DFT results

Compound, Symmetry, System, Functional, Remark, Result
the reaction Al(CH2CHCH2)(C2H5)* → Al(CH2CHCH2)* + C2H5* on Al/Rh-terminated RhAl(110), -, -, harmonic transition-state theory on RPBE//rev-vdW-DF2, the path may not begin at the reactant's pose, "log10 k_b (s⁻¹ per site, unit coverages) at 300 °C 7.8"
clean (111) surface of rhodium, -, "S atom (bonded to 4 F, and to 2 Rh of the surface) of intact adsorbed SF4, coverage 1.01 per nm²", RPBE ΔSCF on r²SCAN+rVV10 geometries, "its lab check passed, but had no case like this", "S 2p3/2 core-level binding energy (CLBE, Fermi-level reference, aligned to one measured peak) 166.66 eV"
glassy Ga2O3, -, "Ga atom (bonded to 4 O; 3.35 Å from the defect) at an O vacancy holding two H (charge +2; as one H on metal and a hydroxyl; the missing O was bonded to 4 Ga; nearest metals Ga at 1.8 Å, Ga at 2.1 Å, Ga at 2.2 Å, Ga at 2.4 Å and Ga at 3.3 Å)", DFT-r2SCAN, "not checked against measurements; a learned potential made the glass; without the cell's charged background, about 0.2 eV higher per unit of positive charge; with the core hole its sign may differ", Ga 1s XPS binding energy shift (initial-state approximation) referenced to the mean of all Ga sites in the defect-free film 0.21 eV; initial-state ΔBE(Ga 1s) vs. the same atom without the defect 0.14 eV
clean GaAs(001)-β2(2×4), -, "reaction Al(CH3)3(g) → Al(CH3)2* + CH3* (dissociative adsorption; Al(CH3)2 goes to the As atom and CH3 to the Ga atom) at a threefold atom at the trench's edge and the dimer atom that it bears (bare Ga and bare As), 2.55 nm² cell", HSE06-D3(BJ)//r²SCAN+rVV10, not checked against measurements, "energy of adsorption before reaction, with negative values for bound states -1.35 eV; energy of the product relative to the separated reactants -1.41 eV"
saddle point of the gas-phase HfCl4 + HOSiH2OSiH2OH → Hf(OSiH2OSiH2OH)Cl3 + HCl reaction, -, singlet path; second reactant: a molecular model of a pair of neighbouring silanols; surface modeled: silica, ωB97X-D3(BJ), "another of the model's groups binds in the highest saddle, which may lie too low", imaginary-mode wavenumber (magnitude) 372 1/cm; r_Hf–O (extra reactant–reactant bond) 2.32 Å; order of the additional hafnium-oxygen bond between the two reacting species from Mayer analysis 0.35; Hirshfeld fragment charge (first reactant) -0.09 e
clean m-HfO2(-111), -, "surface O atom (bonded to H and 2 Hf; donating an H bond to O; 0.1 Å above the adsorbate-free surface's top heavy atom) beside reacted H2O (split into OH (on Hf) and H (on O)), coverage 0.76 per nm²", PBEsol ΔSCF on r²SCAN+rVV10 geometries, "its lab check passed, but had no case like this; other products may be lower", "O 1s BE (vs. E_vac of the adsorbate-free surface, one-point calibration to experiment) 536.51 eV; oxygen 1s core-electron binding energy shift (ΔCEBE) from the same level in the substrate 0.86 eV"
"threefold-coordinated Si atom with one dangling bond and three Si neighbours, near the interface between SiO2 and Si(001)", -, "0.7 Å into the Si from interface 2, total charge 0, reaction: Si• + H2 → Si-H + H", HSE06 + transition-state theory with a kT/h prefactor, "one path at one site in one model; the released atom ends up bonded, not free; an end point may not be fully relaxed; more than one step, with one saddle converged; this method missed its lab check", log10 of the forward rate constant (s⁻¹) from the ZPE-corrected barrier at 125 °C -0.5; log10 of the forward rate constant (s⁻¹) from the ZPE-corrected barrier at 400 °C 5.2
gaseous Co(O)H, -, name: hydridooxocobalt, CCSD(T)//ωB97X-D3(BJ), not checked against measurements, first adiabatic ionization energy (cation relaxes to a rearranged structure) 6.81 eV; electron affinity at the fixed neutral geometry 2.22 eV; adiabatic electron affinity EA_ad 2.23 eV; vertical detachment energy (VDE) of the anion 2.46 eV
the third intermediate in the aqueous cleavage of the Si-N bond of Si(NH2)2F-NHSiH3 (a cluster model of silicon nitride) by NH3, -, "3 further explicit waters, etchant at 1 mol/L, associative path; at this point: adduct", ωB97M-V/SMD//B3LYP-D4, -, Si-N WBO (bond to leaving group) 0.61; IAO net charge q(Si) of the central atom 1.76 e; leaving-nitrogen IAO charge -1.17 e; Wiberg bond index (WBI) for the new Si-O bond 0.58
gas-phase reaction SeCl(NHtBu) → SeCl + NHtBu, -, -, CCSD(T)//PBE0-D3(BJ), not checked against measurements, bond-breaking enthalpy at 298 K 250.6 kJ mol⁻¹
amorphous In-Ga oxide (In:Ga = 1:2), -, "O atom (bonded to 2 In and 1 Ga; to 2 In and 2 Ga without the defect; 2.33 Å from the defect) at an O vacancy holding one H (charge +1; as H on metal; the missing O was bonded to 1 In and 2 Ga; nearest metals Ga at 1.9 Å, Ga at 2.0 Å, In at 2.3 Å, In at 3.3 Å and Ga at 3.5 Å)", LAK on r²SCAN geometries, such values missed their lab check; a learned potential made the glass, C_Q (e²qQ/h) of ¹⁷O 5.31 MHz
Ti_5 adsorbed on F-covered α-cristobalite SiO2(101) (4.9 F/nm²), -, "lowest form found, unreacted with the surface", r²SCAN+rVV10, this method missed its lab check; rests on an intact structure that is metastable against reacting with the surface, energy gain per atom on clustering of isolated adatoms (positive if clustering is favourable) 2.42 eV; excess energy per atom relative to the bulk metal 2.20 eV; binding energy per atom relative to free atoms (positive = bound) 2.67 eV; energy cost of dividing into two surface-bound clusters with 3 and 2 atoms 3.09 eV
gas-phase dissociative ionization e⁻ + InH3(py) → InH3 + pyridine⁺ + 2 e⁻, -, py: pyridine, CCSD(T)//ωB97X-D3(BJ), not checked against measurements, 0 K thermochemical limit for the reaction 10.05 eV
Hf0.5Zr0.5O2 (polar orthorhombic Pca2₁) doped with Sc on 6.25% of the cation sublattice and charge-balanced by vacancies on 1.56% of O sites, -, "(001) film at +2% biaxial strain, one quasi-random Hf15Zr15Sc2O63 cell, uniform polarization reversal with the polar and spacer layers swapping roles", r²SCAN+rVV10, not checked against measurements, energy difference between the reversed and initial states at fixed dopant positions 5.9 meV per formula unit; P_s = ΔP/2 along the c axis 42.8 μC/cm²
gaseous TiCp(OEt)3, -, -, PBE0-D3(BJ), -, shortest center-to-ligand Ti-C distance 2.380 Å; longest Ti–C coordination distance at the Ti center 2.398 Å; r(Ti-O) between the central atom and the ligand 1.802 Å; IAO net atomic charge on the central titanium atom 1.42 e; Bader charge of the central Ti atom 2.19 e
hexagonal GaN, -, "vacancy-Fe pair (V_Ga–Fe_Ga), charge -2, spin 3, about C1 symmetry, nucleus: Ga with 4 N at 1.86 to 1.98 Å, 3.13 Å from the atom with the most spin, mean of 2 alike", DFT-HSE06, the isotropic part lacks core polarization, smallest-magnitude principal value of the ⁶⁹Ga hyperfine tensor 11.3 MHz; intermediate-magnitude principal value of the ⁶⁹Ga hyperfine tensor 11.7 MHz; gallium-69 hyperfine parameter along the principal axis of strongest coupling 15.8 MHz
"transition state in the aqueous cleavage of the Sn-O bond of Sn(OH)3-OZn(OH)(H2O)2 (a cluster model of an oxide of In, Ga, Zn or Sn, such as IGZO or ITO) by water", -, "3 further explicit waters, in pure water, hydrolysis; at this point: Sn-O breaks", B3LYP-D4/C-PCM, -, Sn(central)–O(leaving) bond length 3.256 Å; abs(ν_imag) 72 1/cm
amorphous In-Ga-Zn oxide (In:Ga:Zn = 1:3:6), -, "Zn atom (bonded to 4 O at 1.91 to 2.12 Å), defect-free, quenched sample 1", HSE06 on r²SCAN geometries, such values missed their lab check; a learned potential made the glass, C_Q (e²qQ/h) of ⁶⁷Zn 22.4 MHz
reactant complex of the gas-phase oxidative addition CoCp(CO) + H2O → CoHCp(OH)(CO), -, triplet, r²SCAN-D4//ωB97X-D3(BJ), not checked against measurements, enthalpy relative to the separated reactants at 298 K -31.0 kJ mol⁻¹
isolated neutral V–In atom pair, -, "lowest electronic state found, head-on collision, by centre-of-mass energy", scalar-relativistic r²SCAN, not checked against measurements; r2SCAN's free V atom has a configuration that isn't the lowest in CCSD(T), turning-point distance for a collision energy of 1 eV 2.025 Å; turning-point distance for a collision energy of 3 eV 1.894 Å; turning-point distance for a collision energy of 10 eV 1.664 Å; turning-point distance for a collision energy of 30 eV 1.398 Å; turning-point distance for a collision energy of 100 eV 1.101 Å
bare ruthenium(0001), -, "reaction Hf(NMe2)4 → C8H23HfN4* + H* (by C-H scission; Hf(NMe2)4 = tetrakis(dimethylamido)hafnium) at a full inhibitor layer of pyridine (bound by pyridine → pyridine*; 2.5 per nm²), 1.57 nm² cell, gas at 10 Pa", transition-state theory on rev-vdW-DF2//r²SCAN+rVV10, "not checked against measurements; an unconfirmed saddle; the inhibitors move aside, over an unknown barrier; with estimated vibrations", "Arrhenius activation energy of the surface reaction starting from the adsorbed state at 250 °C 0.94 eV; log10 k_fwd (k_fwd in s⁻¹, adsorbed reactant) at 250 °C -0.5; log k_b (base 10, backward reaction, s⁻¹) at 250 °C 9.7; log10 γ (γ = reaction probability per collision) at 250 °C -13.2"
attack by the O atom of aqueous NH2OH on Ta2O5 (modeled by the TaO(OH)2-OTaO(OH)2 cluster) with rupture of the Ta–O bond, -, "3 further explicit waters, etchant at 1 mol/L, a path on which the metal first binds the new group", ωB97M-V/SMD//B3LYP-D4, "this method missed its lab check; the change with temperature is unreliable; the metal has fewer neighbors than in many solids, so may react far more easily than its film; the metal may hold too few waters; ωB97M-V's barriers on metals are below measured ones; forms with a further bridge, which can be much lower, were left out", ΔG‡ at 80 °C (maximum rise in G from the reactants or any prior minimum) 53.3 kJ mol⁻¹; lg(k/s⁻¹) per bond from Eyring theory at 80 °C and c(etchant) = 1 mol/L 5.0
substitutional F at the O site in a-InGaZnO with In:Ga:Zn = 5:1:3, -, "at an O site originally bonded to Zn at 2.10 Å, In at 2.10 Å, In at 2.12 Å, In at 2.33 Å", HISS, "a learned potential made the glass; not checked against measurements; one site in one model; the ion has left its site, so it's more like an interstitial near a neutral vacancy", (+1/−1) level's depth below the conduction band minimum -0.50 eV
single Ru adatom on clean InP(110), -, including any reaction with the surface, HSE06+D3(BJ)//r²SCAN+rVV10, "the same calculation in r2SCAN+rVV10 missed its lab check; an atom lies within the surface; it reacts with the surface, and a lower structure may well be missing", binding energy relative to the free atom (positive = bound) 3.72 eV
CdTe, F-43m, "Na on Cd's site at the coherent twin boundary on (111), a rotation twin, charge -1", DFT-r2SCAN, not checked against measurements, "dopant segregation energy at the site closest to the fault plane, taken from the side of the polar fault with the lower dopant energy, negative values meaning segregation is favored -0.010 eV"
HfO2 (polar orthorhombic Pca2₁) doped with Sr on 3.12% of the cation sublattice and charge-balanced by vacancies on 1.56% of O sites, -, "stress-free, one quasi-random Hf31SrO63 cell", r²SCAN+rVV10, not checked against measurements, average ion-clamped dielectric constant ε_∞ 4.68
Mo(CH2CHCH2)Cp(CO)2 adsorbed on Mo(110) precovered with 4.6 NH per nm², -, 1.75 nm² cell, rev-vdW-DF2, -, maximum C–C bond distance in the adsorbate 1.51 Å; longest intra-adsorbate C-O bond length 1.38 Å
vapor-phase HfCl3(NiPr2) splitting into neutral HfCl3 and NiPr2 fragments, -, -, B2GP-PLYP-D3(BJ)//ωB97X-D3(BJ), not checked against measurements, bond dissociation energy (BDE) at 0 K 4.49 eV
"1-dimethylamino-2-propanol adsorbed on hydroxylated α-Al2O3(0001), with 15.3 bridging OH per nm²", -, "coverage 0.73 per nm², intact", r²SCAN+rVV10, -, "substrate deformation energy E_def,sub 0.12 eV; energy cost of distorting the adsorbate from its free geometry to its adsorbed geometry 0.22 eV; interaction energy between the deformed adsorbate and the deformed surface -1.38 eV; E_ads,nl (nonlocal dispersion part of the adsorption energy) -0.39 eV"
the reactant complex of the gas-phase reaction Si(CH3)2(N(CH3)2)2 + SiH3NHSiH3 → Si(CH3)2(N(CH3)2)(N(SiH3)2) + HN(CH3)2, -, singlet; second reactant: a molecular model of an imide bridge; surface modeled: silicon nitride, ωB97X-D3(BJ), -, r_H–N (bond formed during the reaction) 2.00 Å; MBO of the H–N bond that forms in the reaction 0.07
"zinc-blende SiC (3C, F-43m) containing 4.5×10²⁰ Ga atoms/cm³ in place of 0.926% of the C atoms", -, "periodic array of neutral dopants, at the undoped r2SCAN lattice, no spin-orbit coupling", DFT-r2SCAN, not checked against measurements, theoretical center of gravity of the minority-spin in-gap impurity band relative to the valence-band maximum 1.06 eV; theoretical minimum energy E_min of the impurity-derived minority-spin gap states (vs. VBM) 1.00 eV; theoretical E_top − E_VBM of the minority-spin in-gap impurity band 1.12 eV; occupancy of the minority-spin in-gap impurity band 67 %; fraction of the minority-spin in-gap impurity band localized on Ga 30 %; proportion of the impurity-induced minority-spin gap states on the gallium atom's nearest neighbours 25 %
Ru-site Mo in amorphous Ru46W28N26, -, mean over sites, DFT-r2SCAN, not checked against measurements; a learned potential made the glass; only 1 site gave a value; sites were chosen for an easy hop of the host's atom, "binding energy to a neighboring Ru vacancy (positive = attractive) 0.06 eV; ΔQ relative to Ru self-diffusion (ΔE_m − E_b, vacancy mechanism, E_b > 0 for attraction) -0.69 eV"